HSE06 run on VTi (#129), Hf on the Ti site, substitution level 1/16 finished: substitution energy E_sub = 0.18 eV
r2SCAN run on Sc6SbSe5 (C2/m), S substituting for Se (site 1 of 3), 1 in 20 finished: substitution energy E_sub = -0.68 eV
PBEsol run on Ca2Mg3Ga (R-3m), Zn substituting for Ga, 1 in 4 finished: substitution energy E_sub = 0.42 eV
PBEsol run on RbH2SeI (Pmma), K substituting for Rb, 1 in 8 (remark: doubtful: it relaxed to a cell whose proportions differ from the given one's by over 8%) finished: substitution energy E_sub = 0.09 eV
SCAN+rVV10 run on YLa2Mg5 (#12), Zr on the Y site, substitution level 1/4 (remark: doubtful: it includes the strain energy of another functional's geometry) finished: substitution energy E_sub = 0.71 eV
r2SCAN run on CoPt7Ni6 (C2/m), Cu substituting for Pt (site 1 of 4), 1 in 21 finished: substitution energy E_sub = 0.28 eV
PBEsol run on Sc6SbAs3S2 (#2), W on the Sc site (next to 3 As, 2 S and 1 Sb), substitution level 1/18 (remark: doubtful: this method may have relaxed the cell to another structure than the given one) finished: substitution energy E_sub = 4.58 eV
PET-MAD-S 1.6 (machine-learned potential) run on AlGaNAs (#17), Se on the As site, substitution level 1/8 finished: substitution energy E_sub = -0.73 eV
LDA run on FeBe4Si (#216), Re on the Fe site, substitution level 1/8 finished: substitution energy E_sub = 1.03 eV
r2SCAN run on Ni4FeZr (#216), Cu on the Ni site, substitution level 1/16 finished: substitution energy E_sub = 0.38 eV
r²SCAN+D3(BJ)-ATM run on Y2NO (#166), Cl on the N site, substitution level 1/7 finished: substitution energy E_sub = 2.90 eV
rev-vdW-DF2 run on AlGaCu2Te4 (#82), Ge on the Al site, substitution level 1/4 (remark: doubtful: it includes the strain energy of another functional's geometry) finished: substitution energy E_sub = 1.45 eV
MACE-MPA-0 (machine-learned potential) run on AuBa2O2Cl (#166), I on the Cl site, substitution level 1/7 finished: substitution energy E_sub = 1.23 eV
HSE06 run on Mo3V4 (#166), Ti on the vanadium site (site 1 of 2), substitution level 1/16 finished: substitution energy E_sub = 0.48 eV
PBEsol run on Al2Ga4P3As3 (#6), Pb on the Al site (next to 2 As and 2 P), substitution level 1/4 finished: substitution energy E_sub = 2.24 eV
r²SCAN+rVV10 run on Ti3Al (P63/mmc), Cu substituting for Al, 1 in 12 (remark: doubtful: the cells may be in different spin or electronic states, so their differences needn't come from the stated change) finished: substitution energy E_sub = 1.36 eV
HSE06 run on SnPd6Te2 (#8), Ga on the Sn site, substitution level 1/4 finished: substitution energy E_sub = 0.00 eV
optPBE-vdW run on Mg2Ca6Sr (#123), Cd on the Ca site (site 2 of 3), substitution level 1/24 (remark: doubtful: it includes the strain energy of another functional's geometry) finished: substitution energy E_sub = -0.48 eV
PBEsol run on In7PAsSb5 (P1), Se substituting for Sb (site 4 of 5), 1 in 10 (remark: doubtful) finished: substitution energy E_sub = -0.38 eV
r2SCAN run on IrSn (P-3m1), Ni substituting for Sn, 1 in 18 (remark: doubtful) finished: substitution energy E_sub = 2.70 eV
PET-OMat-S (machine-learned potential) run on Ga9Ir2 (#7), Ge on the Ga site (site 4 of 9), substitution level 1/36 finished: substitution energy E_sub = 0.24 eV
AM05 run on NbAu3Te4 (#215), Mg on the Au site, substitution level 1/12 finished: substitution energy E_sub = -0.55 eV
PET-OMat-S (machine-learned potential) run on Sn3Si4Ge7 (R3), Sb substituting for Ge (site 2 of 3), 1 in 14 finished: substitution energy E_sub = 0.47 eV
LDA run on AgAuS4 (#13), As on the S site (site 1 of 2), substitution level 1/16 (remark: doubtful: it includes the strain energy of another functional's geometry) finished: substitution energy E_sub = 0.71 eV